Computed values

[SevenNet-l3i5+D3(BJ) (machine-learned potential)] ScFClI [R3m]: bulk modulus = 24 GPa
[rVV10] Ti2SnPtSe8 [P2/m]: bulk modulus = 40 GPa
[PET-OMat-S (machine-learned potential)] MgAg2SiS4 [I-4]: bulk modulus = 57 GPa
[PET-OMAD-S (machine-learned potential)] CaAgIn2 [R3m]: bulk modulus = 41 GPa